Simulation summary

Within RPBE//rev-vdW-DF2, the reaction Ru(C2H5)Cp(CO)2* → RuCp(CO)2* + C2H5* on Ru(10-15) precovered with 8.9 NH per nm² (1.69 nm² of surface per periodic cell) (remark: the reactant is unbound in this method, so this means little) is found to have an intrinsic activation energy of the surface step, from the adsorbed reactant of 1.79 eV.

Within optB88-vdW//rev-vdW-DF2, the reaction N2O* → N2* + O* on Rh(111) precovered with 1.3 hfac per nm² (1.57 nm² cell, hfac: hexafluoroacetylacetonate) (remark: the same calculation in rev-vdW-DF2 missed its lab check on clean surfaces' barriers) is found to have an intrinsic activation energy of the surface step, from the adsorbed reactant of 0.07 eV, a reverse barrier height, Eb,rev, from products at infinite separation on the surface of 2.76 eV and an apparent activation barrier, referenced to the gas-phase reactant of -0.50 eV.